With HSE06, we obtain for a V_O carrying 2 extra F atoms near the HfSiO₄/Si(001) heterointerface (in amorphous HfSiO₄, 0.4 Å from interface 1, where the upper (001) face of Si meets HfSiO₄) (remark: one site in one model; not checked against measurements) a binding energy (positive if bound) relative to 2 separate atoms of interstitial F 6.8 Å into the amorphous HfSiO4 (Fermi level at the VBM of Si) of 1.66 eV, a binding energy (positive if bound) relative to 2 separate atoms of interstitial F 6.8 Å into the amorphous HfSiO4 (Fermi level at mid-gap of Si) of 0.54 eV and a binding energy (positive if bound) relative to 2 separate atoms of interstitial F 6.8 Å into the amorphous HfSiO4 (Fermi level at the CBM of Si) of -0.59 eV.